r2SCAN+rVV10 predicts that MgSbO2F (P21/m) (+2% uniaxial strain along [001], other dimensions held) has a mean distance to the nearest neighbour of 1.971 Å, a shortest distance from Mg to its first shell of neighbours of 1.885 Å and a longest distance from Mg to its first shell of neighbours of 2.185 Å.
r2SCAN predicts that InGa2N2As (P3m1) (+3.6% biaxial strain parallel to (10-10), zero out-of-plane strain) has a mean distance to the nearest neighbour of 2.078 Å, a shortest distance from N to its first shell of neighbours of 1.965 Å and a longest distance from N to its first shell of neighbours of 2.232 Å.
PBEsol predicts that Lu3Ni2O6 (I4/mmm) (on the lattice of La3Ni2O6) has a mean distance to the nearest neighbour of 2.109 Å and a mean distance from the Lu site to its first shell of neighbours of 2.361 Å.
r2SCAN gives KZrF5 (Immm) (-1.5% biaxial strain parallel to (001), zero out-of-plane strain) a mean distance to the nearest neighbour of 2.079 Å, a shortest distance from Zr to its first shell of neighbours of 1.973 Å and a longest distance from Zr to its first shell of neighbours of 2.063 Å.
r2SCAN gives Ta2O5 (tantalum(V) oxide) (Cmmm) (+3% [001]/[100] shear strain) a mean distance to the nearest neighbour of 1.933 Å, a shortest distance from O to its first shell of neighbours of 1.899 Å and a longest distance from O to its first shell of neighbours of 2.204 Å.
r2SCAN predicts that AgAlTe2 (silver aluminium telluride) (I-42d) (uniaxial strain ∥ [110]: +1.6%, transverse dimensions constant) has a mean distance to the nearest neighbour of 2.685 Å, a shortest distance from Te to its first shell of neighbours of 2.643 Å and a longest distance from Te to its first shell of neighbours of 2.824 Å.
r2SCAN predicts that V3Ru2Ir (C2/m) (fixed V3Co2Ir cell) has a mean distance to the nearest neighbour of 2.544 Å and a mean distance from the Ru site to its 12 nearest neighbours of 2.587 Å.
r2SCAN gives TiS (titanium(II) sulfide) (P63/mmc) (+1.5% [11-20]/[1-100] shear strain) a mean distance to the nearest neighbour of 2.472 Å, a shortest distance from S to its first shell of neighbours of 2.472 Å and a longest distance from S to its first shell of neighbours of 2.481 Å.
r2SCAN gives CsScSe2 (R-3m) (fixed CsScS2 cell) a mean distance to the nearest neighbour of 2.852 Å and a mean distance from the Se site to its 3 nearest neighbours of 2.678 Å.
r2SCAN gives hexagonal tungsten silicide (P6222) (uniaxial strain ∥ [11-20]: +1.6%, transverse dimensions constant) a mean distance to the nearest neighbour of 2.566 Å, a shortest distance from Si to its first shell of neighbours of 2.556 Å and a longest distance from Si to its first shell of neighbours of 2.703 Å.
PBEsol gives LaCoO3 (Imma) (on the lattice of LaAlO3) a mean distance to the nearest neighbour of 2.004 Å and a mean distance from the Co site to its 6 nearest neighbours of 1.909 Å.
r2SCAN gives Sn7C (P-43m) (+1.5% shear strain between [001] and [110]) a mean distance to the nearest neighbour of 2.504 Å, a shortest distance from Sn to its first shell of neighbours of 2.309 Å and a longest distance from Sn to its first shell of neighbours of 2.834 Å.
PBEsol predicts that Sn5Pb2Si3 (R3m) (fixed Sn5Ge2Si3 cell) has a mean distance to the nearest neighbour of 2.576 Å and a mean distance from the Pb site to its 4 nearest neighbours of 2.795 Å.
r2SCAN gives AgLaZnIn2 (I4mm) (fixed MgLaZnIn2 cell) a mean distance to the nearest neighbour of 2.825 Å and a mean distance from the Ag site to its first shell of neighbours of 2.535 Å.
r2SCAN gives TaPtAl (F-43m) (fixed TaPtGa cell) a mean distance to the nearest neighbour of 2.607 Å and a mean distance from the Al site to its 4 nearest neighbours of 2.607 Å.
r2SCAN+D3(BJ) gives Bi4Se3 (R-3m) (fixed Sb4Se3 cell) a mean distance to the nearest neighbour of 2.898 Å and a mean distance from the Bi site to its first shell of neighbours of 2.943 Å.
r2SCAN predicts that Ga3AlBAs5 (R3m) (on the lattice of Ga3AlBP5) has a mean distance to the nearest neighbour of 2.254 Å and a mean distance from the As site to its first shell of neighbours of 2.293 Å.
r2SCAN predicts that HgSnBiP (I212121) (fixed HgSnBiAs cell) has a mean distance to the nearest neighbour of 2.714 Å and a mean distance from the P site to its 4 nearest neighbours of 2.644 Å.
r2SCAN gives bcc elemental sodium (-2.25% biaxial strain parallel to (111), zero out-of-plane strain) a mean distance to the nearest neighbour of 3.586 Å, a shortest distance from Na to its first shell of neighbours of 3.586 Å and a longest distance from Na to its first shell of neighbours of 3.659 Å.
r2SCAN gives Li2AgAsS4 (I-42m) (+4.5% biaxial strain parallel to (100), zero out-of-plane strain) a mean distance to the nearest neighbour of 2.333 Å, a shortest distance from As to its first shell of neighbours of 2.201 Å and a longest distance from As to its first shell of neighbours of 2.201 Å.
r2SCAN+rVV10 gives B4P3N (Imm2) (+3% biaxial strain in the (010) plane, other dimensions held) a mean distance to the nearest neighbour of 1.681 Å, a shortest distance from B to its first shell of neighbours of 1.503 Å and a longest distance from B to its first shell of neighbours of 1.865 Å.
r2SCAN predicts that AlB2-type manganese diboride (+1.12% [0001]/[11-20] shear strain) has a mean distance to the nearest neighbour of 1.920 Å, a shortest distance from Mn to its first shell of neighbours of 2.289 Å and a longest distance from Mn to its first shell of neighbours of 2.311 Å.
r2SCAN predicts that BeCdGe2Bi4 (I-4) (on the lattice of BeCdSn2Bi4) has a mean distance to the nearest neighbour of 2.740 Å and a mean distance from the Ge site to its 4 nearest neighbours of 2.846 Å.
r2SCAN gives Lu2AlGaN4 (C2/m) (fixed Sc2AlGaN4 cell) a mean distance to the nearest neighbour of 2.110 Å and a mean distance from the Lu site to its 6 nearest neighbours of 2.239 Å.
PBEsol gives Nb5In (P-62m) (fixed Zr5In cell) a mean distance to the nearest neighbour of 3.098 Å and a mean distance from the Nb site to its 12 nearest neighbours of 3.146 Å.
r2SCAN gives Hg4ZnS2Te3 (R3m) (fixed Cd4ZnS2Te3 cell) a mean distance to the nearest neighbour of 2.631 Å and a mean distance from the Hg site to its 4 nearest neighbours of 2.698 Å.
HSE06 gives MgYNO (Pmc21) (fixed MgLaNO cell) a mean distance to the nearest neighbour of 2.163 Å and a mean distance from the Y site to its 4 nearest neighbours of 2.284 Å.
r2SCAN predicts that Pb5Si3 (Cm) (fixed Sn5Si3 cell) has a mean distance to the nearest neighbour of 2.620 Å and a mean distance from the Pb site to its 4 nearest neighbours of 2.703 Å.
r2SCAN gives V2TiO5 (Cmcm) (fixed Al2TiO5 cell) a mean distance to the nearest neighbour of 1.858 Å and a mean distance from the V site to its 6 nearest neighbours of 1.936 Å.
r2SCAN gives CdV2Te4 (C2/m) (fixed MgV2Te4 cell) a mean distance to the nearest neighbour of 2.764 Å and a mean distance from the Cd site to its 6 nearest neighbours of 2.978 Å.
r2SCAN gives Ni2CuZn (C2/m) (fixed Ir2CuZn cell) a mean distance to the nearest neighbour of 2.611 Å and a mean distance from the Ni site to its 12 nearest neighbours of 2.672 Å.
r2SCAN predicts that Y2RuSi (P4/mmm) (fixed Y2RuAl cell) has a mean distance to the nearest neighbour of 3.016 Å and a mean distance from the Si site to its 14 nearest neighbours of 3.279 Å.